Calculated properties

(101)-oriented anatase-phase TiO2 with HCl adsorbed on its previously bare surface at an areal density of 7.8 nm⁻², removal of one surface atom as TiCl4(g), 1.16 nm² cell by r2SCAN+rVV10 (remark: not checked against measurements; an upper bound) => removal energy (at the easiest site found, with any ligands taken from the surface) 1.84 eV
Si(100) slab with Br surface coverage of 10.2 atoms per square nanometre, built from the bare p(2×2) surface with buckled dimers, removal of one surface atom as SiBr3(g), 1.18 nm² cell by RPBE//r2SCAN+rVV10 (remark: not checked against measurements; a rebuilt layer, which a real surface needn't reach; an upper bound) => removal energy (at the easiest site found, with any ligands taken from the surface) 1.08 eV
Cl/Mo(110) with 4.8 Cl atoms nm⁻² adsorbed on the originally clean surface, removal of one surface atom as Mo(g), 0.84 nm² cell by rev-vdW-DF2//r2SCAN+rVV10 (remark: not checked against measurements; an upper bound) => removal energy (at the easiest site found, with any ligands taken from the surface) 7.64 eV
initially bare bixbyite Y2O3(111), after replacing 6.2 O per nm² by 2 Cl each, removal of one surface atom as YCl3(g), 1.94 nm² cell by rev-vdW-DF2//r2SCAN+rVV10 (remark: not checked against measurements; a rebuilt layer, which a real surface needn't reach; an upper bound) => removal energy (at the easiest site found, with any ligands taken from the surface) 2.24 eV
initially bare Si0.5Ge0.5(100), with buckled dimers (p(2×2)), after adsorbing 9.8 F per nm², removal of one surface atom as SiF3(g), 1.23 nm² cell by HSE06//r2SCAN+rVV10 (remark: not checked against measurements; a rebuilt layer, which a real surface needn't reach; an upper bound; one random arrangement of the alloy) => removal energy (at the easiest site found, with any ligands taken from the surface) 2.62 eV
initially bare α-quartz SiO2(0001), closed by siloxane bridges, after adsorbing 2.8 HF per nm², removal of one surface atom as H2O(g), 1.44 nm² cell by r2SCAN+rVV10 (remark: not checked against measurements; a rebuilt layer, which a real surface needn't reach; an upper bound) => removal energy (at the easiest site found, with any ligands taken from the surface) 1.75 eV
surface of amorphous InGaZnO4, initially clean, on which O atoms at an areal density of 3.4 nm⁻² have each been replaced with 2 Cl, removal of one surface atom as GaCl3(g), 1.16 nm² cell by RPBE//r2SCAN+rVV10 (remark: not checked against measurements; a rebuilt layer, which a real surface needn't reach; an upper bound; one patch of a glass that a learned potential made) => removal energy (at the easiest site found, with any ligands taken from the surface) 1.29 eV
mixed H/I-terminated Ge(111), made from the one-H-per-top-Ge-atom surface by replacing 7.2 H per nm² with I, removal of one surface atom as GeI4(g), 1.25 nm² cell by RPBE//r2SCAN+rVV10 (remark: not checked against measurements; an upper bound) => removal energy (at the easiest site found, with any ligands taken from the surface) 1.12 eV
initially unpassivated NiAl(110) with oxygen adsorbed to an areal density of 26.0 atoms/nm², removal of one surface atom as NiO(g), 0.92 nm² cell by rev-vdW-DF2//r2SCAN+rVV10 (remark: not checked against measurements; a rebuilt layer, which a real surface needn't reach; an upper bound) => removal energy (at the easiest site found, with any ligands taken from the surface) 7.29 eV
hydroxyl-covered (111) facet of bixbyite-structured In2O3 carrying 3.4 bridged OH groups per square nanometer, after taking up 0.6 HCl per square nanometer, removal of one surface atom as H2O(g), 1.78 nm² cell by rev-vdW-DF2//r2SCAN+rVV10 (remark: not checked against measurements; a rebuilt layer, which a real surface needn't reach; an upper bound) => removal energy (at the easiest site found, with any ligands taken from the surface) 1.04 eV
Br/Ag(100) with 3.0 Br atoms nm⁻² adsorbed on the originally clean surface, removal of one surface atom as Ag(g), 1.33 nm² cell by r2SCAN+rVV10 (remark: not checked against measurements; an upper bound) => removal energy (at the easiest site found, with any ligands taken from the surface) 3.56 eV
initially bare Ru(0001), after adsorbing 5.3 S per nm², removal of one surface atom as Ru(g), 0.76 nm² cell by RPBE//r2SCAN+rVV10 (remark: not checked against measurements; an upper bound) => removal energy (at the easiest site found, with any ligands taken from the surface) 7.65 eV
Br/Cu(110) with 1.4 Br atoms nm⁻² adsorbed on the originally clean surface, removal of one surface atom as CuBr(g), 0.72 nm² cell by r2SCAN+rVV10 (remark: not checked against measurements; an upper bound) => removal energy (at the easiest site found, with any ligands taken from the surface) 4.45 eV
reconstructed fluorinated monoclinic ZrO2(-111) surface bearing F, after adsorption of 1.5 HF/nm², removal of one surface atom as H2O(g), 1.33 nm² cell by rev-vdW-DF2//r2SCAN+rVV10 (remark: not checked against measurements; an upper bound) => removal energy (at the easiest site found, with any ligands taken from the surface) 1.85 eV
O/W(110) with 4.7 O atoms nm⁻² adsorbed on the originally clean surface, removal of one surface atom as WO2(g), 0.85 nm² cell by RPBE//r2SCAN+rVV10 (remark: not checked against measurements; an upper bound) => removal energy (at the easiest site found, with any ligands taken from the surface) 8.28 eV
rearranged surface-fluorinated wz-ZnO(10-10) slab bearing F, with HF adsorbed at an areal density of 3.0 nm⁻², removal of one surface atom as H2O(g), 1.34 nm² cell by RPBE//r2SCAN+rVV10 (remark: not checked against measurements; a rebuilt layer, which a real surface needn't reach; an upper bound) => removal energy (at the easiest site found, with any ligands taken from the surface) 1.32 eV
O/Rh(100) with 10.5 O atoms nm⁻² adsorbed on the originally clean surface, removal of one surface atom as Rh(g), 1.15 nm² cell by rev-vdW-DF2//r2SCAN+rVV10 (remark: not checked against measurements; a rebuilt layer, which a real surface needn't reach; an upper bound; r2SCAN+rVV10's magnetism here may be an artefact) => removal energy (at the easiest site found, with any ligands taken from the surface) 7.47 eV
TiN(111), with a full layer of O in the places of the next N, after adsorbing 6.5 Cl per nm², removal of one surface atom as TiCl4(g), 0.93 nm² cell by rev-vdW-DF2//r2SCAN+rVV10 (remark: not checked against measurements; a rebuilt layer, which a real surface needn't reach; an upper bound) => removal energy (at the easiest site found, with any ligands taken from the surface) 1.11 eV
structurally rearranged fluorine-bearing amorphous Al2O3 that has adsorbed 3.6 HF molecules per square nanometer, removal of one surface atom as AlF3(g), 1.11 nm² cell by r2SCAN+rVV10 (remark: not checked against measurements; a rebuilt layer, which a real surface needn't reach; an upper bound; one patch of a glass that a learned potential made) => removal energy (at the easiest site found, with any ligands taken from the surface) 3.75 eV
O/Al(110) with 26.7 O atoms nm⁻² adsorbed on the originally clean surface, removal of one surface atom as AlO(g), 0.90 nm² cell by r2SCAN+rVV10 (remark: not checked against measurements; a rebuilt layer, which a real surface needn't reach; an upper bound) => removal energy (at the easiest site found, with any ligands taken from the surface) 8.11 eV
initially unpassivated GaAs(110) with chlorine adsorbed to an areal density of 11.8 atoms/nm², removal of one surface atom as AsCl3(g), 1.35 nm² cell by rev-vdW-DF2//r2SCAN+rVV10 (remark: not checked against measurements; a rebuilt layer, which a real surface needn't reach; an upper bound) => removal energy (at the easiest site found, with any ligands taken from the surface) 1.53 eV
clean (10-10) surface of AlN following HCl adsorption to a coverage of 4.3 molecules/nm², removal of one surface atom as AlCl3(g), 0.93 nm² cell by RPBE//r2SCAN+rVV10 (remark: not checked against measurements; an upper bound) => removal energy (at the easiest site found, with any ligands taken from the surface) 5.54 eV
HCl-dosed hydroxylated m-HfO2(001), 7.6 bridging OH/nm² before dosing and 3.8 HCl/nm² adsorbed, removal of one surface atom as H2O(g), 1.05 nm² cell by HSE06//r2SCAN+rVV10 (remark: not checked against measurements; an upper bound) => removal energy (at the easiest site found, with any ligands taken from the surface) 1.27 eV
monolayer MoS2, after adsorbing 2.9 H per nm², removal of one surface atom as H2S(g), 1.40 nm² cell by r2SCAN+rVV10 (remark: not checked against measurements; an upper bound) => removal energy (at the easiest site found, with any ligands taken from the surface) -2.35 eV
NH2/NH-terminated a-Si3N4 with 6.9 HCl/nm² adsorbed (rearranged structure), removal of one surface atom as NH3(g), 1.16 nm² cell by rev-vdW-DF2//r2SCAN+rVV10 (remark: not checked against measurements; a rebuilt layer, which a real surface needn't reach; an upper bound; one patch of a glass that a learned potential made) => removal energy (at the easiest site found, with any ligands taken from the surface) 1.28 eV
Br/NiSi(010) (coverage 10.6 atoms nm⁻², clean starting surface, Pnma cell with b shortest), removal of one surface atom as Ni(g), 1.13 nm² cell by RPBE//r2SCAN+rVV10 (remark: not checked against measurements; a rebuilt layer, which a real surface needn't reach; an upper bound; the starting surface has a lower form) => removal energy (at the easiest site found, with any ligands taken from the surface) 4.72 eV
O/Pt(111) with 3.7 O atoms nm⁻² adsorbed on the originally clean surface, removal of one surface atom as Pt(g), 0.80 nm² cell by RPBE//r2SCAN+rVV10 (remark: not checked against measurements; an upper bound) => removal energy (at the easiest site found, with any ligands taken from the surface) 5.44 eV
initially bare GaN(10-10), after adsorbing 6.1 HCl per nm², removal of one surface atom as NH3(g), 0.99 nm² cell by rev-vdW-DF2//r2SCAN+rVV10 (remark: not checked against measurements; an upper bound) => removal energy (at the easiest site found, with any ligands taken from the surface) 4.29 eV